Crystal, Symmetry, Case, Theory, Remark, Result
"hcp Ru, (20-21)[1-210] symmetric tilt GB", -, "pulled along its normal at 0 K with the lateral lattice held, 44-site bicrystal 2.7 Å across at its narrowest with boundaries 13 Å apart, 450 eV cutoff, strain counted from the clean bicrystal's length", r²SCAN, -, "distance between the Ru-Ru neighbours that the load stretches most (at the highest stress) 3.60 Å; radius of the largest void, to the nearest nucleus (at the highest stress) 2.1 Å; largest lateral slip between neighbouring atoms (at the highest stress) 0.2 Å"
As2Se3 glass, -, "reaction As-Se + NH3 → As-NH2 + H-Se of one molecule with one As-Se bond, for one representative 2.42 Å As–Se bond, attacked As coordinated by 3 Se, leaving Se by 2 As, As–Se–As angle 100°", PBE0-D3(BJ) on r2SCAN+rVV10 geometries, not checked against measurements; a learned potential made the glass, energy of the molecule beside the bond before it reacts (relative to the free gas and the empty glass) 0.14 eV
bare W(110), -, "band of the rock of CH3 bonded to Si (mixed with the rock of CH3 bonded to Si and W; the higher in wavenumber of 2 such; one mode per cell) at the reacting site after the step SiMe3(NMe2) → SiMe3* + NMe2*, 1.1 nm² cell", GGA-PBEsol, such values missed their lab check in r2SCAN+rVV10; the product may have lower forms, harmonic wavenumber 786 cm-1
bare (110)-oriented tantalum surface, -, "Cl atom (in ClSi; bonded to Si) of reacted Si2Cl6 (split into ClSi (on Ta), 5 × Cl (on Ta) and Si (on Ta)), surface coverage 0.81 nm⁻²", PBEsol ΔSCF on r2SCAN+rVV10 geometries, not checked against measurements; other products may be lower, "core-level Cl 2p3/2 binding-energy shift (relative to Cl bonded to Si in gaseous Si2Cl6, after adding the adsorbate-free surface's work function) -2.73 eV"
gaseous Li(OAc), -, name: (acetato)lithium, binary-encounter-Bethe (BEB) theory on G0W0 levels//ωB97X-D3(BJ), this method missed its lab check, peak total electron-impact ionization cross section 9.93 Å²
α-quartz GeO2, -, Ag_Ge center, DD-RSH-CAM, the carriers may be the host's own; a charge may not be stable, highest stable charge 4 e
clean Si0.5Ge0.5(001)-(2×1) at the in-plane lattice constant of Si (−2.0% strain), -, "reaction AsH3(g) → AsH2* + H* (dissociative adsorption; AsH2 goes to the Si atom and H to the Ge atom) at the two atoms of one dimer (bare Si and bare Ge), slab model with a 2.36 nm² lateral cell", transition-state theory on RPBE//r2SCAN+rVV10, r2SCAN+rVV10 missed its lab check on barriers; one random arrangement of the alloy, "log10 of the rate of crossing the barrier in s⁻¹ (from the gas at 1 Torr, per free site, 400 °C) -0.6; log10 of the rate of crossing the barrier in s⁻¹ (from the gas at 1 Torr, per free site, 600 °C) 0.1; log10 of the rate of crossing the barrier in s⁻¹ (from the gas at 1 Torr, per free site, 800 °C) 0.6; log10 of the rate of crossing the barrier in s⁻¹ (from the gas at 1 Torr, per free site, 1000 °C) 1.0; log10 of the rate constant of crossing the barrier in s⁻¹ (from the adsorbed state, 400 °C) 7.8; log10 of the rate constant of crossing the barrier in s⁻¹ (from the adsorbed state, 600 °C) 8.8"
"SiCl4* → SiCl3* + Cl* on Si-terminated RhSi(011) (MnP type, b < a < c) with 10.1 F nm⁻² preadsorbed", -, slab area 1.58 × 10⁻¹⁴ cm² per cell, harmonic transition-state theory on optB88-vdW//rev-vdW-DF2, "the same calculation in rev-vdW-DF2 missed its lab check on clean surfaces' barriers; the layer has a lower arrangement that the search missed; the saddle has no imaginary mode on a rigid slab; the surface itself rearranges; counts from the reactant's rearranged layer; the top may be too high, as its layer is in a higher form than the reactant's; may include a further rebuilding of the surface; the saddle is mainly another motion than the bond's breaking; may be too fast, as any rise to the separated fragments isn't counted", "log10 of the reaction probability per collision from the gas (300 °C, if the layer doesn't block it) -16.6"
3C-SiC (space group F-43m) doped with 3.0×10²¹ cm⁻³ Ti occupying 6.25% of the Si sites, -, "periodic charge-neutral doping, pristine r2SCAN lattice constants, SOC not included", TASK on r2SCAN geometries, not checked against measurements, number of free carriers per dopant in the host's bands 0.00
RuSi, Pm-3m, Rh interstitial migration, r²SCAN, -, Bader charge of Rh (at the transition state) -1.25 e; magnetic moment of Rh (at the transition state) 0 μB; relaxation volume (at the transition state) 28.2 Å³; shortest Rh-Si distance (at the transition state) 2.10 Å; shortest Rh-Ru distance (at the transition state) 2.29 Å
zinc-blende GaAs, F-43m, "interstitial Mn, in the lowest form on its migration path", HSE, a rival form or path lies close; the same calculation in r2SCAN missed its lab check, "lowest principal value of the elastic dipole (positive if it expands the crystal) (charge +1, Fermi level at the valence band top) 5.2 eV; middle principal value of the elastic dipole (positive if it expands the crystal) (charge +1, Fermi level at the valence band top) 7.6 eV; highest principal value of the elastic dipole (positive if it expands the crystal) (charge +1, Fermi level at the valence band top) 10.6 eV"
bixbyite In2O3, Ia-3, "Zr on In's site next to interstitial O, charge 0, spin 1/2, on the In site with 6 O at a mean 2.19 Å, about C1 symmetry, nucleus: O with 3 In at 2.11 to 2.23 Å and 1 Zr at 2.18 Å, 2.49 Å from the atom with the most spin", DD-PBE0 on HSE06 geometries, "this charge is never the stable one; the sign means little, as η is near 1", quadrupole coupling eQVzz/h of ¹⁷O -1.01 MHz
zinc-blende BP, -, Pt_B center, DD-RSH-CAM, "spin-orbit coupling matters here, and is left out; less sure for a partly filled d or f shell; a charge may not be stable", transition level above valence band (+2/+1) 0.06 eV; transition level below conduction band (+2/+1) 1.89 eV
CH3 on Si-terminated tetragonal MoSi2(112) with 9.7 CO nm⁻² preadsorbed, -, slab area 1.24 × 10⁻¹⁴ cm² per cell, rev-vdW-DF2, "the surface itself rearranges; the layer rearranges into a higher form than its reference, and a lower one may exist; an adsorbed state may be short-lived; the layer has a lower arrangement that the search missed; may include a further rebuilding of the surface", net Bader charge on the adsorbate -0.55 e; work function change on adsorption -0.37 eV; highest harmonic wavenumber of the adsorbate 3065 cm-1
interstitial O near the interface of monoclinic HfO2(001) on amorphous SiO2, -, "5.4 Å into the amorphous SiO2 from interface 2, bonded to 2 Si at charge 0, bonded to 2 Si at charge -2", HSE, one site in one model; a metastable level; the defect moves or rebonds away from this site; not converged with the cell's size; this method missed its lab check, vertical level above valence band of monoclinic HfO2 (charge -1 to -2) 3.59 eV; relaxation energy after the vertical transition (charge -1 to -2) 1.90 eV; vertical level above valence band of monoclinic HfO2 (charge -2 to -1) 0.50 eV; relaxation energy after the vertical transition (charge -2 to -1) 1.19 eV; mass-weighted displacement ΔQ between the charge states (-1/-2) 3.1 amu^½ Å
bare Pd(111), -, "ordered monolayer of the phosphonic acid C10H6F17O3P (R-PO(OH)2 → RPO3H* + ½ H2, R = 1H,1H,2H,2H-perfluorodecyl), 2.54 molecules per nm², 1 per cell", BEEF-vdW on rev-vdW-DF2 geometries, not checked against measurements; r2SCAN+rVV10's magnetism here may be an artefact, work function of the uncoated surface 5.48 eV
ZrF4 + SiH2I2 → ZrF3I + SiH2FI (gas-phase ligand exchange), -, -, r2SCAN-D4//ωB97X-D3(BJ), not checked against measurements, reaction enthalpy at 298 K -16.8 kJ/mol
gaseous HfCl2(OH)2, -, name: dichlorodihydroxohafnium, binary-encounter-Bethe (BEB) theory on G0W0 levels//ωB97X-D3(BJ), not checked against measurements, "electron-impact ionization rate coefficient (Maxwellian electrons, kT = 2 eV) 2.5e-16 m³/s; electron-impact ionization rate coefficient (Maxwellian electrons, kT = 3 eV) 2.5e-15 m³/s; electron-impact ionization rate coefficient (Maxwellian electrons, kT = 5 eV) 1.8e-14 m³/s; electron-impact ionization rate coefficient (Maxwellian electrons, kT = 10 eV) 1e-13 m³/s"
transition state of the gas-phase protolysis Mo(CH2CHCH2)Cp(CO)2 + (CH3)2NNH2 → Mo(CH3N(CH3)NH)Cp(CO)2 + CH3CHCH2, -, reaction path with 2S+1 = 1, ωB97X-D3(BJ), -, H-C distance (forming bond) 1.32 Å; H-C Mayer bond order (forming bond) 0.66
gaseous ZnEt, -, name: ethylzinc, binary-encounter-Bethe (BEB) theory on G0W0 levels//ωB97X-D3(BJ), not checked against measurements, "electron-impact ionization rate coefficient (Maxwellian electrons, kT = 2 eV) 6.7e-16 m³/s; electron-impact ionization rate coefficient (Maxwellian electrons, kT = 3 eV) 3.6e-15 m³/s; electron-impact ionization rate coefficient (Maxwellian electrons, kT = 5 eV) 1.8e-14 m³/s; electron-impact ionization rate coefficient (Maxwellian electrons, kT = 10 eV) 7.6e-14 m³/s"
"Hf(NMe2)4 adsorbed on hydroxylated tetragonal SrTiO3(001), SrO-ended, with 3.3 OH that bridge two Sr and 3.3 lattice OH per nm²", -, "non-dissociative adsorption, θ = 0.83 nm⁻²", RPBE-D3//r2SCAN+rVV10, "not checked against measurements; the real surface's reconstruction is left out; the surface is metastable, as it has a lower form; a bond of the surface opens", adsorption energy (negative if bound) -1.55 eV
hydroxyl-covered (0001) face of alpha-Al2O3 with 15.3 bridged OH groups/nm², -, "band of the antisymmetric Hf-O stretch of O bonded to two Al and Hf (mixed with the skeletal bend at Al bonded to six O; one mode per cell) at the reacting site before the step O-H* + (O)2HfCl2* → (O)3HfCl* + HCl (earlier: HfCl4 binds at O-H and loses Cl as HCl, then the grafted group loses Cl as HCl to another O-H), computational cell 1.4 nm² in area", r2SCAN+rVV10, "not checked against measurements; less sure, as it couples to atoms that were held", "infrared intensity (per cell, field normal to the surface) 46 km/mol"
Si-I, -, "Fe_i–Al_Si, spin magnetic moments of 4 and 3 μB in charge states +1 and 0, respectively", r2SCAN + one-dimensional multiphonon theory with HSE06 coupling, "one charge would lose its carrier to a band; the carrier changes its orbital on the way; such values missed their lab check badly, and real capture can be far faster", direct multiphonon capture cross-section at 300 K (hole capture at charge 0) 1e-16 cm²
amorphous In-Zn oxide (In:Zn = 5:1), -, "O atom (bonded to 3 In; 3.26 Å from the defect) at two interstitial H from a split H2 (charge 0; as one H on metal and a hydroxyl; the metals nearest to either H are In at 1.8 Å, Zn at 2.3 Å, Zn at 2.4 Å, In at 2.8 Å and In at 2.8 Å)", r²SCAN, not checked against measurements; a learned potential made the glass; with the core hole its sign may differ, initial-state O 1s binding-energy shift (relative to its element's mean in the defect-free film) 0.31 eV; initial-state O 1s binding-energy shift (relative to the same atom without the defect) -0.04 eV
the reaction Al(N(CH3)2)2(CH3)* → Al(N(CH3)2)(CH3)* + N(CH3)2* on Al-terminated Al3Ti(110) precovered with 8.6 C per nm², -, 1.4 nm² cell, RPBE//rev-vdW-DF2, this method puts whole depositions too far uphill; the surface itself rearranges; the layer rearranges into a lower form than its reference; the layer has a lower arrangement that the search missed; may include a further rebuilding of the surface, reaction energy (each species adsorbed separately) -0.57 eV
InGaZnO4, P2/m, "V_O center, Ga and Zn ordered in rows, charge +1, spin 1/2, on the O site with 3 In and 1 Zn at a mean 2.12 Å, about Cs symmetry, nucleus: Zn with 4 O at 1.92 to 2.15 Å, 3.78 Å from the atom with the most spin", DD-PBE0 on HSE06 geometries, this charge is never the stable one; the isotropic part lacks core polarization, isotropic ⁶⁷Zn hyperfine coupling a 12.4 MHz; axial ⁶⁷Zn hyperfine coupling b (A∥ = a + 2b) 2.21 MHz
α-cristobalite SiO2(101) with 4.9 single silanols per nm², -, "etch step (*O)SiF3 + H2O(g) + H2O(g) → *OH + H2O(g) + SiF3(OH)(g) (H2O breaking the last Si-O back bond, with a second H2O as the proton's relay; once the site has reacted with 2 HF), 1.63 nm² cell", HSE06-D3(BJ)//r2SCAN+rVV10, not checked against measurements, "co-adsorption energy of both molecules before reaction (negative if bound) -1.39 eV; reaction energy (from the separated reactants to the separated products) 0.22 eV; reaction energy (from the separated reactants to the adsorbed products, before desorption) -0.94 eV; desorption energy of both gaseous products 1.16 eV"
an extra Ge atom in phosphosilicate glass with one P to eight Si, -, Fermi level at mid-gap, PBEsol on r2SCAN geometries, not checked against measurements; the glass is a bond-switching model; no lower charge was tried, most stable charge state 0.00 e
Sn5 cluster on Ir(111), -, unreacted with the surface, r2SCAN+rVV10, this method missed its lab check, energy of the heaped or upright form less the flat-lying form 2.03 eV
MgZn7Se8, F-43m, "interstitial H, an ordered alloy", r²SCAN, -, "distance from the H atom to its nearest neighbour, Se (charge +1) 1.49 Å; distance from the H atom to its nearest neighbour, Zn (charge -1) 1.66 Å"
S_1 on Mo(211), -, -, RPBE, the same calculation in r2SCAN+rVV10 missed its lab check on barriers, hopping diffusion barrier in the easiest direction 0.232 eV; hopping diffusion barrier in the second easiest direction 0.359 eV
WC, P-6m2, "free-standing 1.28 nm thick (0001) film, 9 atomic layers, both faces W-terminated, with 6.8 H atoms/nm² adsorbed in an ordered layer on the top face", r²SCAN, -, height of H above the film's highest atom 0.96 Å; shortest distance from adsorbed H to W 1.96 Å